Simulation summary

Compound; Case; Functional; Remark; Result
Al(C2H5)Cl2 adsorbed on Al/Sc-terminated Al3Sc(111); -; rev-vdW-DF2; -; "change in zero-point energy upon adsorption -0.01 eV; net charge of the adsorbed species by Bader analysis -0.88 e; work function change upon adsorption at one adsorbate per 1.16 nm² 0.04 eV; highest harmonic wavenumber of the adsorbate 2982 cm^-1"
Rh(111) with adsorbed CF2O; -; rev-vdW-DF2; -; "change in zero-point energy upon adsorption -0.01 eV; net charge of the adsorbed species by Bader analysis -0.64 e; work function change upon adsorption at one adsorbate per 1.01 nm² 0.43 eV; highest harmonic wavenumber of the adsorbate 1018 cm^-1"
F atom adsorbed on the W(110) surface; -; rev-vdW-DF2; -; "change in zero-point energy upon adsorption 0.04 eV; net charge of the adsorbed species by Bader analysis -0.71 e; work function change upon adsorption at one adsorbate per 1.14 nm² 0.06 eV; highest harmonic wavenumber of the adsorbate 398 cm^-1"
NO* on Co/Si-terminated CoSi2(110); -; rev-vdW-DF2; -; "change in zero-point energy upon adsorption 0.08 eV; net charge of the adsorbed species by Bader analysis -0.27 e; work function change upon adsorption at one adsorbate per 1.21 nm² -0.02 eV; highest harmonic wavenumber of the adsorbate 1807 cm^-1"
CH3N(CH3)CHO adsorbed on Cu(111); -; rev-vdW-DF2; -; "change in zero-point energy upon adsorption 0.03 eV; net charge of the adsorbed species by Bader analysis -0.02 e; work function change upon adsorption at one adsorbate per 0.9 nm² -1.28 eV; highest harmonic wavenumber of the adsorbate 3055 cm^-1"
CH3CH2CH2N(CH3)CH3 adsorbed on Al-terminated θ-CuAl2(001); -; rev-vdW-DF2; -; "change in zero-point energy upon adsorption 0.05 eV; net charge of the adsorbed species by Bader analysis -0.15 e; work function change upon adsorption at one adsorbate per 1.46 nm² -0.83 eV; highest harmonic wavenumber of the adsorbate 3036 cm^-1"
HMe-amd adsorbed on Al/Ni-terminated NiAl(110); HMe-amd: N,N'-dimethylacetamidine; rev-vdW-DF2; -; "change in zero-point energy upon adsorption 0.05 eV; net charge of the adsorbed species by Bader analysis -1.11 e; work function change upon adsorption at one adsorbate per 0.94 nm² -1.18 eV; highest harmonic wavenumber of the adsorbate 3281 cm^-1"
EtCpH adsorbed on Si-terminated NiSi2(111); EtCpH: 1-ethylcyclopentadiene; rev-vdW-DF2; -; "change in zero-point energy upon adsorption 0.04 eV; net charge of the adsorbed species by Bader analysis -0.96 e; work function change upon adsorption at one adsorbate per 1.15 nm² -0.51 eV; highest harmonic wavenumber of the adsorbate 3093 cm^-1"
SiF3I adsorbed on Si-terminated MnP-type RhSi(011) (axes b < a < c); -; rev-vdW-DF2; -; "change in zero-point energy upon adsorption 0.01 eV; net charge of the adsorbed species by Bader analysis 0.01 e; work function change upon adsorption at one adsorbate per 1.58 nm² -0.03 eV; highest harmonic wavenumber of the adsorbate 945 cm^-1"
C2H2 adsorbed on Mo(110); -; rev-vdW-DF2; -; "change in zero-point energy upon adsorption 0.06 eV; net charge of the adsorbed species by Bader analysis -1.15 e; work function change upon adsorption at one adsorbate per 1.12 nm² -0.27 eV; highest harmonic wavenumber of the adsorbate 2944 cm^-1"
cyclo[CH2CH2CH2CHCH] adsorbed on N-terminated ε-TaN(10-11); -; rev-vdW-DF2; -; "change in zero-point energy upon adsorption 0 eV; net charge of the adsorbed species by Bader analysis -0.82 e; work function change upon adsorption at one adsorbate per 1.12 nm² -0.51 eV; highest harmonic wavenumber of the adsorbate 3009 cm^-1"
(CH3)2NNH2* on N/Ti-terminated TiN(100); -; rev-vdW-DF2; -; "change in zero-point energy upon adsorption 0.07 eV; net charge of the adsorbed species by Bader analysis -0.02 e; work function change upon adsorption at one adsorbate per 1.07 nm² -0.89 eV; highest harmonic wavenumber of the adsorbate 3344 cm^-1"
surface-bound SiCl4 on (210)-oriented TiSi (silicon termination, axial lengths b < c < a); -; rev-vdW-DF2; -; "change in zero-point energy upon adsorption 0.02 eV; net charge of the adsorbed species by Bader analysis -0.10 e; work function change upon adsorption at one adsorbate per 0.97 nm² -0.41 eV; highest harmonic wavenumber of the adsorbate 591 cm^-1"
Ni(111) with adsorbed H2O2; -; rev-vdW-DF2; -; "change in zero-point energy upon adsorption 0.01 eV; net charge of the adsorbed species by Bader analysis -0.06 e; work function change upon adsorption at one adsorbate per 0.85 nm² 0.00 eV; highest harmonic wavenumber of the adsorbate 3493 cm^-1"
SiBr4 adsorbed on Si-terminated Mo3Si(110); -; rev-vdW-DF2; -; "change in zero-point energy upon adsorption 0.01 eV; net charge of the adsorbed species by Bader analysis -0.05 e; work function change upon adsorption at one adsorbate per 1.35 nm² -0.47 eV; highest harmonic wavenumber of the adsorbate 464 cm^-1"
Rh(C2H4)2Cp adsorbed on Al/Rh-terminated RhAl(110); -; rev-vdW-DF2; -; "change in zero-point energy upon adsorption 0 eV; net charge of the adsorbed species by Bader analysis 0.12 e; work function change upon adsorption at one adsorbate per 1.77 nm² -0.80 eV; highest harmonic wavenumber of the adsorbate 3151 cm^-1"
SiHF3* on Ni/Si-terminated NiSi(111); -; rev-vdW-DF2; -; "change in zero-point energy upon adsorption 0.02 eV; net charge of the adsorbed species by Bader analysis -0.05 e; work function change upon adsorption at one adsorbate per 1.16 nm² 0.00 eV; highest harmonic wavenumber of the adsorbate 2300 cm^-1"
SiF2I2 adsorbed on Si-terminated C49-TiSi2(021) (axes a < c < b); -; rev-vdW-DF2; -; "change in zero-point energy upon adsorption 0.02 eV; net charge of the adsorbed species by Bader analysis -0.02 e; work function change upon adsorption at one adsorbate per 1.36 nm² 0.08 eV; highest harmonic wavenumber of the adsorbate 914 cm^-1"
C6H6 adsorbed on Si-terminated Mo5Si3(110); -; rev-vdW-DF2; -; "change in zero-point energy upon adsorption -0.04 eV; net charge of the adsorbed species by Bader analysis -1.42 e; work function change upon adsorption at one adsorbate per 1.01 nm² -0.64 eV; highest harmonic wavenumber of the adsorbate 3087 cm^-1"
AlH2(acac) adsorbed on Al-terminated RuAl(100); acac: acetylacetonate; rev-vdW-DF2; -; "change in zero-point energy upon adsorption -0.01 eV; net charge of the adsorbed species by Bader analysis -1.92 e; work function change upon adsorption at one adsorbate per 1.07 nm² 0.13 eV; highest harmonic wavenumber of the adsorbate 3054 cm^-1"
SiH2Br2 on Si-terminated NbSi2(10-12); -; rev-vdW-DF2; some starts fell apart, so it may be short-lived; "change in zero-point energy upon adsorption -0.05 eV; net charge of the adsorbed species by Bader analysis -0.66 e; work function change upon adsorption at one adsorbate per 1.53 nm² 0.10 eV; highest harmonic wavenumber of the adsorbate 1440 cm^-1"
CH3CCH adsorbed on Si-terminated t-MoSi2(112); -; rev-vdW-DF2; -; "change in zero-point energy upon adsorption 0.09 eV; net charge of the adsorbed species by Bader analysis -1.53 e; work function change upon adsorption at one adsorbate per 1.24 nm² -0.31 eV; highest harmonic wavenumber of the adsorbate 2981 cm^-1"
CH3I adsorbed on Al-terminated Al3Ti(110); -; rev-vdW-DF2; -; "change in zero-point energy upon adsorption 0.01 eV; net charge of the adsorbed species by Bader analysis -0.04 e; work function change upon adsorption at one adsorbate per 1.4 nm² -0.43 eV; highest harmonic wavenumber of the adsorbate 3109 cm^-1"
Ti5Si3(0001) slab, Si/Ti-terminated, with adsorbed atomic F; -; rev-vdW-DF2; the program warned about an electronic state; "change in zero-point energy upon adsorption 0.05 eV; net charge of the adsorbed species by Bader analysis -0.79 e; work function change upon adsorption at one adsorbate per 1.44 nm² -0.07 eV; highest harmonic wavenumber of the adsorbate 305 cm^-1"